At the transition-state theory on rev-vdW-DF2//r2SCAN+rVV10 (no better than guessing on published processes) level, the initial uptake of (1,3-cyclohexadiene)(p-cymene)ruthenium after the inhibitor (dimethylamino)trimethylsilane (100 Pa; a full layer wherever it stays) on bare Ru(0001) versus methylated amorphous SiO2 (a model of SiOCH), with 2.8 Si-CH3 and 1.4 OH per nm² (precursor supplied at 10 Pa) (remark: this method missed its lab check on sticking probabilities; first steps on ideal surfaces, not a film's selectivity; one patch of a glass that a learned potential made; the limits are for a further step that takes 1 s or no time; the slab may have a lower form; this approach missed its lab check on selectivity; uptake on Ru(0001) is rough; uptake on SiOCH is rough) shows a minimum log10 ratio of the uptake rate on Ru(0001) to that on SiOCH at 250 °C of 1.3, a minimum log10 ratio of the uptake rate on Ru(0001) to that on SiOCH at 350 °C of 1.2, a log10(uptake rate on Ru(0001) / uptake rate on SiOCH) at 250 °C, upper limit of 3.0 and a log10(uptake rate on Ru(0001) / uptake rate on SiOCH) at 350 °C, upper limit of 4.7.